First-principles data

Compound & Symmetry & System & Method & Remark & Electron effective mass [electron masses] \\
\hline
MgO2Zn & P4/mmm, No. 123 & shear strain of +3% between the [001] and [100] directions & AM05+U & - & 0.26 \\
InN2Sc & P4/mmm, No. 123 & - & MS2 & - & 0.11 \\
AlInO3 & R3m, No. 160 & (0001) biaxial strain, ε = -2.4% & PW91 & - & 0.26 \\
antifluorite dilithium selenide & Fm-3m, No. 225 & - & GLLB-SC & - & 0.39 \\
ClCs4I3 & Im-3m, No. 229 & - & GGA-PBEsol & - & 0.30 \\
FePV & F-43m, No. 216 & - & DFT-LDA & doubtful: the gap is so narrow that the bands may be inverted & 0.42 \\
Cs3F4Rb & Pm-3m, No. 221 & - & GGA-PBE & - & 0.43 \\
antifluorite dirubidium selenide & - & -2.25% biaxial strain in (001), no Poisson relaxation & GGA-PBEsol & - & 0.31 \\